Formula  Space group  Theory  Remark  Result
cubic NpAuPb  F4̄3m, cubic  DFT (r2SCAN)  -  volume 27.6 Å3/atom
Cu3Au-type ScIr₃(111) surface  -  RPBE  -  RPBE energy barrier for dissociative chemisorption of N₂(g) 0.72 eV; ΔE‡(N₂* dissociation, RPBE) 0.98 eV; E_TS for N₂ dissociation in RPBE 0.72 eV; RPBE molecular adsorption energy of N₂ -0.26 eV; E_ads(dissociated N₂, adjacent fragments, RPBE) 0.23 eV
WS2, doped with 10^19.6 cm⁻³ Nb, grown at 1050 °C with anion share 0.6  -  Ours   (r2SCAN)  in holes, at the solubility limit  log10 of the doping limit per cubic centimeter 20.72
TlScS2  P-3m1  r2SCAN+rVV10  -  formation energy -1.57 eV atom⁻¹
orthorhombic beryllium silicon nitride  Pna2₁, orthorhombic  DFT (r2SCAN)  without LO-TO splitting  top zone-centre optical mode 1078 cm^-1
cristobalite-type BPO4  I-4  hybrid DFT (HSE06)  -  calculated direct band gap 9.76 eV
orthorhombic ThTeO₄  Pca2₁, orthorhombic  r2SCAN+rVV10  -  density 8.09 g/cm3; energy relative to competing phases 27 meV/atom; cohesive energy E_c 6.05 eV atom⁻¹
surface of H₂N–Si–Si(NH)–H dimers strained by +1.5%  -  DFT (PBE)  -  destabilisation due to strain and steric congestion 1.15 eV per dimer; electron removal energy 3.99 eV